## Ca2AgSn2 [P4/mbm]
r2SCAN results
electrons per atom (filled shells, Ag 4d): 9.8
band centre from the Fermi level (filled shells, Ag 4d): -4.93 eV
electrons per atom (filled shells, Sn 5s): 1.7
band centre from the Fermi level (filled shells, Sn 5s): -7.24 eV
electrons per atom (filled shells, Sn 5p): 3.6
band centre from the Fermi level (filled shells, Sn 5p): -2.06 eV

## Na2LiGaP2 [Cmce]
HSE06 results
calculated least direct gap: 2.22 eV
calculated band gap with spin-orbit coupling: 2.21 eV